Simulation summary

* amorphous InGaZnO4, O atom (neighbours Ga at 1.90 Å (which has 5 O), Zn at 1.98 Å (3 O), In at 2.19 Å (4 O), In at 2.42 Å (4 O); 2.84 Å from the defect) at an O vacancy (charge +1; the missing O was bonded to 2 In, 1 Ga and 1 Zn; nearest metals Zn at 2.2 Å, In at 2.2 Å, In at 2.4 Å, Ga at 2.8 Å and Zn at 3.2 Å): HSE06 on r2SCAN geometries (remark: not checked against measurements; a learned potential made the glass; it may ionize in a larger cell; this form is never the stable one in HSE06) contact hyperfine parameter for O-17 -115 MHz, ¹⁷O hyperfine principal value (smallest in magnitude) -104 MHz, ¹⁷O hyperfine tensor eigenvalue of second-largest magnitude -104 MHz, principal ¹⁷O hyperfine coupling constant of largest magnitude -138 MHz